formula	case	method	remark	Si 2p3/2 XPS binding energy referred to the vacuum level of the surface before adsorption and calibrated to a single measured peak [eV]	binding energy offset of the silicon 2p3/2 photoemission peak from the substrate's own peak [eV]
clean Si(100)-p(2×2) with buckled dimers	surface Si atom (bonded to 3 Si, and to As of the adsorbate; 0.5 Å below the adsorbate-free surface's top heavy atom) beside intact adsorbed AsH3, coverage 0.85 per nm²	HSE06 ΔSCF on r2SCAN+rVV10 geometries	its lab check passed, but had no case like this; at best metastable, as a reacted form is lower	104.95	0.66